| formula | system | theory | Mo 3d5/2 binding energy (referenced to the Fermi level, calibrated to one measured line) [eV] | binding energy offset of the molybdenum 3d5/2 photoemission peak from the substrate's own peak [eV] |
|---|---|---|---|---|
| Mo(110)-(2×1)-O (θ = 1/2, 3-fold hollow sites) | surface Mo atom (bonded to O and 10 Mo, and to O and C of the adsorbate; 1.1 Å below the adsorbate-free surface's top heavy atom) beside intact adsorbed MeCHO, θ = 0.89 nm⁻² | RPBE ΔSCF on r²SCAN+rVV10 geometries | 228.27 | 0.37 |